Calculated properties

| Formula | Space group | System | Method | Remark | Result |
|---|---|---|---|---|---|
| ScAl4N5 | I-4m2 | -0.75% uniaxial strain along [100] | PET-MAD-S 1.6+D3(BJ) (machine-learned potential) | - | strain energy 0.590 meV per atom; uniaxial tensile stress (negative in compression) -2.287 GPa |
| Fr2AsCl5 | I4mm | - | PBEsol | doubtful: two programs disagree under PBEsol | optical birefringence (extraordinary minus ordinary) -0.124 |
| Ta2O5 | Pmmn | -1.5% uniaxial strain along [010] | PET-OMAD-S (machine-learned potential) | doubtful | strain energy 2.458 meV per atom; uniaxial tensile stress (negative in compression) -3.686 GPa |
| Ir5Tl | Cmmm | - | HISS | - | density of states within about 0.2 eV of the Fermi energy 0.566 states/eV per atom |